Relaxed structures from a DFT study of the gas-phase protolysis Rh(MeCp)(chd) + HBr → Rh(chd)Br + MeCpH; MeCpH: 1-methylcyclopentadiene, chd: 1,3-cyclohexadiene

They can include metastable forms and fragments. Learned potentials proposed many of the starting structures.

The products' complex (1 Br, 12 C, 16 H and 1 Rh atoms, singlet), relaxed in ωB97X-D3(BJ):
30
pbc="F F F"
Rh 0.25 0.188 -0.067
C -0.755 -1.447 2.657
H -0.531 -1.667 3.715
H -1.798 -1.101 2.586
H -0.652 -2.382 2.086
C 0.2 -0.428 2.122
C -0.054 0.944 1.948
H -0.989 1.461 2.169
C 1.126 1.538 1.35
H 1.24 2.587 1.074
C 2.068 0.504 1.171
H 3.06 0.654 0.742
C 1.71 -0.636 2.107
H 2.138 -0.495 3.12
C -0.219 1.729 -1.461
H 0.116 2.747 -1.246
C -1.431 1.216 -0.89
H -2.038 1.83 -0.22
C -1.648 -0.17 -1.081
H -2.44 -0.638 -0.487
C -1.359 -0.808 -2.426
H -2.218 -0.611 -3.092
H -1.292 -1.895 -2.294
C -0.052 -0.266 -3.032
H 0.662 -1.085 -3.185
H -0.232 0.2 -4.018
C 0.587 0.771 -2.127
H 1.606 1.074 -2.389
Br 0.945 -2.191 -0.565
H 2.001 -1.623 1.73
